## SrNi$_5$Zn$_7$ (#44)
r²SCAN results
absorptive part of the interband relative permittivity at 0.5 eV: 105
absorptive part of the interband relative permittivity at 0.75 eV: 56
absorptive part of the interband relative permittivity at 1 eV: 39
absorptive part of the interband relative permittivity at 1.25 eV: 28
absorptive part of the interband relative permittivity at 1.5 eV: 22
absorptive part of the interband relative permittivity at 2 eV: 17